Simulation summary

crystal; symmetry; system; theory; remark; surface energy γ [J/m2]; observed
tetragonal HfTa5Mo4; P4/mmm; (101) facet, slab thickness = 12.6 Å; DFT (r2SCAN); -; 3.00; -
hexagonal La3Rh2NiSn3; P-62m; (10-10) facet, slab thickness = 6.5 Å; DFT (LDA); doubtful: it includes the strain energy of another functional's geometry; 1.26; -
orthorhombic silver sulfide; P2_12_12_1; (001) facet, slab thickness = 10.6 Å; DFT-PBEsol; -; 0.45; -
orthorhombic ruthenium diboride; Pmmn; (110) facet, slab thickness = 4.9 Å; SevenNet-0 (machine-learned potential); -; 1.60; -
monoclinic CdZn3S3Se; Cm; (010) facet, slab thickness = 5.9 Å; DFT (LDA); doubtful: it includes the strain energy of another functional's geometry; 0.63; -
monoclinic molybdenum diarsenide; C2/m; (010) facet, slab thickness = 6.6 Å; DFT (r2SCAN); -; 1.48; -
tetragonal Fe8Ir; I4/mmm; (110) facet, slab thickness = 12.1 Å; vdW-DF-C09; doubtful: it includes the strain energy of another functional's geometry; 3.31; -
cubic Sc2Ir6B; Fm-3m; (111) facet, slab thickness = 13.8 Å; OFR2; doubtful: it includes the strain energy of another functional's geometry; 2.59; -
tetragonal NbSe4; P4/mcc; (100) facet, slab thickness = 5.9 Å; DFT (r2SCAN); doubtful: it includes the strain energy of another functional's geometry; 0.04; -
WAl; Fd-3m; (001) surface, 10.9 Å film; DFT-PBEsol; -; 2.73; -
orthorhombic Au7Zn2Ga2; Imm2; (010) facet, slab thickness = 12.4 Å; DFT-PBEsol; -; 0.76; -
monoclinic AgBi2S3Cl; P2_1/m; (010) facet, slab thickness = 9.9 Å; DFT (LDA); doubtful: it includes the strain energy of another functional's geometry; 0.74; -
orthorhombic Sr2Rh3Sb4; Fmmm; (001) facet, slab thickness = 13.3 Å; DFT (r2SCAN); -; 0.21; -
orthorhombic Ta5NbMo6; Immm; (001) facet, slab thickness = 20.3 Å; r²SCAN+SOC; doubtful: it includes the strain energy of another functional's geometry; 2.91; -
cubic CuZnBi; F-43m; (110) facet, slab thickness = 8.7 Å; BEEF-vdW; doubtful: it includes the strain energy of another functional's geometry; 0.36; -
tetragonal Mg2La2Sb2N; I4/mmm; (100) facet, slab thickness = 9.1 Å; PET-OMAD-S (machine-learned potential); -; 0.74; -
tetragonal Y5SiSe4; I4/m; (100) facet, slab thickness = 18.1 Å; DFT (LDA); doubtful: it includes the strain energy of another functional's geometry; 1.16; -
tetragonal LaNi9In2; P4/mbm; (100) facet, slab thickness = 12.3 Å; DFT-PBEsol; -; 1.96; -
EuCoO3; Pnma; (001) surface, 10.5 Å film; DFT (r2SCAN); doubtful: the cells may be in different spin or electronic states, so their differences needn't come from the stated change; 1.27; -
CsPO2H2; Pnma; (100) surface, 12.7 Å film; DFT (r2SCAN); -; 0.16; -
barytocalcite BaCaC2O6; -; (010) facet, slab thickness = 5.2 Å; DFT (r2SCAN); -; 0.82; -
orthorhombic CoGa2; Cmcm; (001) facet, slab thickness = 17.2 Å; DFT (r2SCAN); -; 1.49; -
rhombohedral Co2PtNi2; R-3m; (10-11) facet, slab thickness = 8.9 Å; DFT-PBEsol; -; 2.37; -
nickel; -; (111) facet, slab thickness = 12.0 Å; CHGNet 0.3.0 (machine-learned potential); -; 1.72; Ni (Fm-3m): mean surface energy 2.28 J/m² (solid-vapor surface)